First-principles data

Task: estimate the r²SCAN shifted to the HSE06 gap result for KRuIO6 [P312].
Answer: direct absorption at 589 nm 20 per μm